First-principles data

1. the reaction Al(acac)(CH3)* → Al(CH3)* + acac* on Mo(111), acac: acetylacetonate: optB88-vdW//rev-vdW-DF2 (remark: this method puts whole depositions too far uphill) reaction energy (each species adsorbed separately) 0.28 eV
2. a-InGaO (In:Ga = 2:1), O atom (bonded to 2 In and 2 Ga at 1.84 to 2.52 Å), defect-free, quenched sample 8: r²SCAN (remark: such values missed their lab check; a learned potential made the glass) quadrupole coupling C_Q of ¹⁷O -3.92 MHz, field-gradient asymmetry η 0.70
3. a-InZnO (In:Zn = 5:1), O atom (bonded to 4 In; to 3 In without the defect; 3.03 Å from the defect) at an O vacancy (charge +2; the missing O was bonded to 3 In; nearest metals In at 1.9 Å, In at 2.0 Å, In at 2.2 Å, In at 3.7 Å and In at 3.9 Å): HSE06 on r²SCAN geometries (remark: such values missed their lab check; a learned potential made the glass) quadrupole coupling C_Q of ¹⁷O 1.60 MHz
4. Cu (copper) in Fm-3m, (111) cleavage with S replacing Cu atoms at the fracture plane, 9.04 S per nm² or 1 per 2 primitive cells of the plane, neutral cell, cut between atomic planes 2.06 Å apart: r²SCAN+rVV10 on r²SCAN geometries (remark: the same calculation in r2SCAN missed its lab check) change in the relaxed work of separation per S atom (its segregation energy from the crystal to the new surface, negative if it embrittles) -1.36 eV, relative change in the relaxed work of separation (from the pure crystal's) -52.8 %
5. reaction Co(CH2CHCH2)(CO)3(g) + 1/2 CH3OH(g) → Co(s) + 3/2 CH2CCH2(g) + 3/2 CO2(g) + 1/2 HCHO(g): ωB97M-V with measured sublimation enthalpies (remark: this method missed its lab check) reaction enthalpy at 298 K 0.07 eV
6. F on O's site in amorphous Ga2O3: HSE06 (remark: a learned potential made the glass; not checked against measurements) standard deviation over sites of the Fermi level, counted upwards from the conduction band minimum, at which the ion takes two electrons and parts into a neutral O vacancy and a distant ion (charge +1) 0.22 eV
7. bixbyite In2O3(111) ALD starting surface with 3.4 bridging hydroxyls (OH) per nm², reaction O-InMe2* + O3 → O-InMe(OOOMe)* (oxidant's insertion; following O-H* + InMe3 → O-InMe2* + CH4; the grafted In is bonded to one O and one OH of the surface), 1.78 nm² cell: ωB97M-V//r²SCAN+rVV10 (remark: not checked against measurements; the surface has already gained unpaired spins) adsorption energy before reaction (negative if bound) -0.75 eV
8. rupture of the Si–O linkage of Si(OH)F2-OH by HF acting together with H3O⁺ in water, 3 further explicit waters, etchant at 1 mol/L, its parts already together, associative path: PBE0-D3(BJ)/SMD//B3LYP-D4 (remark: this method missed its lab check) Gibbs energy of the product complex relative to the separated reactants (25 °C) 10.5 kJ/mol